formula & symmetry & system & method & result \\
\hline
Co7Pb & I4/mmm, tetragonal & - & DFT (LDA) & density of states within about 0.2 eV of the Fermi level 1.370 states/eV per atom; spin polarisation near the Fermi level -67.85 %; largest spin moment on one atom 1.522 μB \\
CGaHf2 & R3m, rhombohedral & at p = 4 GPa & DFT (r2SCAN) & computed band gap 0.00 eV \\